* orthorhombic Mg3Pt2Zn [Cmmm, no. 65]: r²SCAN colour parameter L* 90, a* value 2, CIELAB b* (+ yellow, − blue) 5, CIELAB chroma 5
* orthorhombic NiPd6Zn2 [Fmmm, no. 69]: r²SCAN magnetisation μ_0M 0.14 T, spin polarization at the Fermi level -36 %
* orthorhombic BaAuCmSe3 [Cmcm, no. 63]: r2SCAN+rVV10 ε_5f − E_VBM (Cm, occupied states) -3.01 eV, occupation n_4p per Se atom 4.8, DOS-weighted average of E − E_VBM over occupied Se 4p states -2.53 eV
* monoclinic BaFe2(SeO3)4 [P2/c, no. 13]: HSE06 calculated direct gap E_g^dir 3.53 eV
* CeZnGa [P63/mmc]: r²SCAN bare Drude plasma energy 1.39 eV, lowest plasmon frequency 12.92 eV, Q_LSP (−ε′/ε″) at 633 nm 0.06, solar absorptance at zero transmittance 46 %, visible light transmission (VLT) through a 10 nm film 29 %, mean imaginary part of the interband dielectric function from 800 to 2500 nm 42
* orthorhombic Ba3Hg10In [Immm, no. 71]: r²SCAN elastic modulus c44 12.8 GPa, elastic modulus c55 4.1 GPa, elastic modulus c66 12.8 GPa
* orthorhombic RhIrB [Fdd2, no. 43]: r²SCAN Rh-projected spin moment magnitude from a calculation with spin-orbit coupling 0.08 μ_B, total spin magnetic moment with spin-orbit coupling 0.12 μB per formula unit
* orthorhombic Zr2ZnGa2 [Fdd2, no. 43]: r²SCAN Fermi-level density of states 0.61 per eV per atom
* monoclinic RbAgSe3 [C2/c, no. 15]: r2SCAN+rVV10 electron DOS mass m_de 0.35 mₑ, CB effective density of states at 300 K 5.1e+18 cm⁻³, gap to the next-higher conduction band 0.86 eV, effective hole mass 0.86 mₑ, density of states effective mass of holes 1.9 mₑ, effective density of states in the valence band at 300 K 6.8e+19 cm⁻³
* CoPd2Te4 [C2/m]: HSE06 calculated bandgap 0.00 eV
* tetragonal GdCo2B2 [I4/mmm, no. 139]: r²SCAN magnitude of the Co quadrupole coupling constant 15.9 MHz, highest zero-field quadrupole resonance frequency of the Co nuclei 3.41 MHz, V_zz(B) 0.96 ×10²¹ V/m², B quadrupolar asymmetry parameter η_Q 0.00, magnitude of the B quadrupole coupling constant 0.938 MHz, highest zero-field quadrupole resonance frequency of the B nuclei 0.469 MHz
* monoclinic Li3Fe(CO3)(PO4) [P21/m, no. 11]: r2SCAN+U average Bader volume per Li atom 3.4 Å^3, average Bader volume per Fe atom 9.9 Å^3, average Bader volume per C atom 3.3 Å^3, average Bader volume per P atom 2.8 Å^3, average Bader volume per O atom 15.2 Å^3
* monoclinic Zr2Pd3Au4 [C2/m, no. 12]: r²SCAN occupation n_4d per Zr atom 2.9, mean energy of the filled zirconium 4d states measured from the Fermi level -3.03 eV, occupation n_4d per Pd atom 9.3, mean energy of the filled palladium 4d states measured from the Fermi level -3.05 eV, occupation n_5d per Au atom 9.6, mean energy of the filled gold 5d states measured from the Fermi level -4.96 eV
* monoclinic Sr2Co(PO4)2 [P21/c, no. 14]: HSE06 maximum magnitude of the atomic-sphere moment μ(Co) 2.63 μ_B
* monoclinic InVCl4 [C2/c, no. 15]: r2SCAN+U+rVV10 mean atomic volume 26.1 Å3/atom
* orthorhombic CuAlSnSe4 [Imma, no. 74]: HSE06 calculated bandgap 0.70 eV [measured: CuAlSnSe4 (tetragonal): band gap = 1.9 eV]